First-principles data

Compound & Symmetry & Functional & Result \\
\hline
Ti$_{4}$GeSi$_{3}$ & P2$_{1}$/m & DFT-r2SCAN & Ti 3d electron count per atom (filled states) 3.1; Ti 3d-band center vs. E$_{F}$ (occupied states) -1.99 eV; Ge 4s electron count per atom (filled states) 1.3; Ge 4s-band center vs. E$_{F}$ (occupied states) -9.73 eV; Ge 4p electron count per atom (filled states) 3.0; Ge 4p-band center vs. E$_{F}$ (occupied states) -4.01 eV \\
In$_{2}$Sn$_{5}$Bi$_{2}$ & C2/m & r2SCAN+rVV10 & Sn 5p electron count per atom (filled states) 2.3; Sn 5p-band center vs. E$_{F}$ (occupied states) -3.22 eV; Bi 6s electron count per atom (filled states) 1.9; Bi 6s-band center vs. E$_{F}$ (occupied states) -10.82 eV; Bi 6p electron count per atom (filled states) 3.0; Bi 6p-band center vs. E$_{F}$ (occupied states) -2.87 eV \\
CeCm4N5 & R-3m & DFT-r2SCAN & Cm 5f electron count per atom (filled states) 7.1; Cm 5f band centre vs. E$_{F}$ (occupied states) -2.89 eV; N 2p electron count per atom (filled states) 4.0; N 2p-band center vs. E$_{F}$ (occupied states) -2.96 eV \\
Ba$_{2}$CaAu$_{4}$Ge$_{3}$ & P$\bar{4}$m2 & DFT-r2SCAN & Ge 4p electron count per atom (filled states) 3.5; Ge 4p-band center vs. E$_{F}$ (occupied states) -2.67 eV \\
BaLa(BO$_{3}$)$_{2}$ & R$\bar{3}$ & DFT-r2SCAN & B 2p electron count per atom (filled states) 1.0; B 2p-band center vs. E$_{F}$ (occupied states) -4.03 eV; O 2p electron count per atom (filled states) 4.9; O 2p-band center vs. E$_{F}$ (occupied states) -2.53 eV \\
CuGaCr$_{4}$Se$_{8}$ & F$\bar{4}$3m & DFT-r2SCAN & Cu 3d electron count per atom (filled states) 9.7; Cu 3d-band center vs. E$_{F}$ (occupied states) -1.76 eV; Ga 4s electron count per atom (filled states) 1.1; Ga 4s-band center vs. E$_{F}$ (occupied states) -7.91 eV; Ga 4p electron count per atom (filled states) 1.7; Cr 3d electron count per atom (filled states) 4.7 \\
SrRhGa & Pnma & DFT-r2SCAN & Rh 4d electron count per atom (filled states) 8.6; Rh 4d-band center vs. E$_{F}$ (occupied states) -2.12 eV; Ga 4s electron count per atom (filled states) 1.4; Ga 4s-band center vs. E$_{F}$ (occupied states) -6.46 eV; Ga 4p electron count per atom (filled states) 2.3; Ga 4p-band center vs. E$_{F}$ (occupied states) -2.45 eV \\
YPdCuSi$_{2}$ & I$\bar{4}$m2 & DFT-r2SCAN & Si 3p electron count per atom (filled states) 3.1; Si 3p-band center vs. E$_{F}$ (occupied states) -3.60 eV \\
ThRuSi3 & I4mm & DFT-r2SCAN & Th 6d electron count per atom (filled states) 2.8; Th 6d-band center vs. E$_{F}$ (occupied states) -3.59 eV; Th 5f electron count per atom (filled states) 0.6; Th 5f-band center vs. E$_{F}$ (occupied states) -2.01 eV; Ru 4d electron count per atom (filled states) 7.6; Ru 4d-band center vs. E$_{F}$ (occupied states) -3.02 eV \\
Cs$_{3}$GeF$_{7}$ & P4/mbm & DFT-r2SCAN & F 2p electron count per atom (filled states) 5.7; occupied F 2p band centre relative to the VBM -2.78 eV \\
Ta2TeO8 & C2/m & DFT-r2SCAN & O 2p electron count per atom (filled states) 4.9; occupied O 2p band centre relative to the VBM -2.11 eV \\
BiSc$_{2}$O$_{2}$ & I4/mmm & DFT-r2SCAN & O 2p electron count per atom (filled states) 4.9; O 2p-band center vs. E$_{F}$ (occupied states) -5.73 eV \\
Sc3Cr2Mn7 & C2 & DFT-r2SCAN & Sc 3d electron count per atom (filled states) 1.9; Sc 3d-band center vs. E$_{F}$ (occupied states) -1.45 eV; Cr 3d electron count per atom (filled states) 5.1; Cr 3d-band center vs. E$_{F}$ (occupied states) -2.15 eV; Mn 3d electron count per atom (filled states) 5.6; Mn 3d-band center vs. E$_{F}$ (occupied states) -3.09 eV \\
Zr$_{4}$SnSi & P4/mcc & DFT-r2SCAN & Si 3p electron count per atom (filled states) 3.0; Si 3p-band center vs. E$_{F}$ (occupied states) -2.85 eV \\
CsCo$_{2}$Cl$_{6}$ & C2/m & r2SCAN+U+rVV10 & Cs 5p electron count per atom (filled states) 6.0; occupied Cs 5p band centre relative to the VBM -6.37 eV; Co 3d electron count per atom (filled states) 7.2; occupied Co 3d band centre relative to the VBM -3.18 eV; Cl 3p electron count per atom (filled states) 5.5; occupied Cl 3p band centre relative to the VBM -2.14 eV \\
C$_{15}$H$_{12}$AgF$_{3}$N$_{4}$O$_{3}$S & P$\bar{1}$ & r2SCAN+rVV10 & F 2p electron count per atom (filled states) 5.1; occupied F 2p band centre relative to the VBM -6.71 eV \\
La$_{2}$PtAu$_{2}$ & C2/m & DFT-r2SCAN & Au 5d electron count per atom (filled states) 9.6; Au 5d-band center vs. E$_{F}$ (occupied states) -4.87 eV \\
C$_{6}$H$_{7}$Cl$_{2}$N & P2$_{1}$/c & r2SCAN+rVV10 & Cl 3p electron count per atom (filled states) 5.4; occupied Cl 3p band centre relative to the VBM -1.02 eV \\
LaCu$_{2}$InGe & P4/nmm & DFT-r2SCAN & In 5s electron count per atom (filled states) 1.1; In 5s-band center vs. E$_{F}$ (occupied states) -5.69 eV; In 5p electron count per atom (filled states) 2.3; In 5p-band center vs. E$_{F}$ (occupied states) -2.76 eV; Ge 4s electron count per atom (filled states) 1.4; Ge 4s-band center vs. E$_{F}$ (occupied states) -8.73 eV \\
K2(AsF6)F2 & C2/m & DFT-r2SCAN & F 2p electron count per atom (filled states) 5.5; occupied F 2p band centre relative to the VBM -2.60 eV \\
anti-ThCr2Si2-type Gd$_{2}$BiO$_{2}$ & - & DFT-r2SCAN & Bi 6p electron count per atom (filled states) 3.7; Bi 6p-band center vs. E$_{F}$ (occupied states) -1.91 eV; O 2p electron count per atom (filled states) 4.8; O 2p-band center vs. E$_{F}$ (occupied states) -4.73 eV \\
NbCo2B & P21/c & DFT-r2SCAN & Nb 4d electron count per atom (filled states) 4.2; Nb 4d-band center vs. E$_{F}$ (occupied states) -3.03 eV; Co 3d electron count per atom (filled states) 7.8; Co 3d-band center vs. E$_{F}$ (occupied states) -2.47 eV; B 2p electron count per atom (filled states) 2.7; B 2p-band center vs. E$_{F}$ (occupied states) -4.15 eV \\
CrMnNi$_{4}$Sn$_{2}$ & R$\bar{3}$m & DFT-r2SCAN & Cr 3d electron count per atom (filled states) 5.1; Cr 3d-band center vs. E$_{F}$ (occupied states) -1.87 eV; Mn 3d electron count per atom (filled states) 5.6; Mn 3d-band center vs. E$_{F}$ (occupied states) -3.07 eV; Ni 3d electron count per atom (filled states) 9.0; Ni 3d-band center vs. E$_{F}$ (occupied states) -2.07 eV \\
YNi$_{3}$Rh$_{2}$ & Cmmm & DFT-r2SCAN & Y 4d electron count per atom (filled states) 2.1; Y 4d-band center vs. E$_{F}$ (occupied states) -2.63 eV; Ni 3d electron count per atom (filled states) 8.8; Ni 3d-band center vs. E$_{F}$ (occupied states) -1.88 eV; Rh 4d electron count per atom (filled states) 8.4; Rh 4d-band center vs. E$_{F}$ (occupied states) -2.76 eV \\